{"compound": "4H-carborundum", "system": "(Cl_{C}–Ti_{Si}) defect complex, 4H polytype, charge +2, spin 1/2, on the quasi-cubic site of C and the quasi-cubic site of Si, about Cs symmetry, nucleus: Cl with 3 Si at 2.28 to 2.31 Å and 1 Ti at 2.42 Å, part of the defect, 2.42 Å from the atom with the most spin", "method": "DD-PBE0 on HSE06 geometries", "CQ(³⁵Cl) [MHz]": 6.88, "integrated spin magnetization in the atom's Voronoi volume [electrons]": 0.032}
{"compound": "baddeleyite (zirconium(IV) oxide)", "system": "(Cl_{O}–Ta_{Zr}) defect complex, charge 0, spin 1, on the O site with 3 Zr at a mean 2.09 Å, about C1 symmetry, nucleus: Cl with 1 Ta at 2.36 Å, 2 Zr at 2.44 to 2.61 Å and 3 O at 2.65 to 2.71 Å, part of the defect, 2.36 Å from the atom with the most spin", "method": "DD-PBE0 on HSE06 geometries", "remark": "the sign means little, as η is near 1", "CQ(³⁵Cl) [MHz]": 11.4}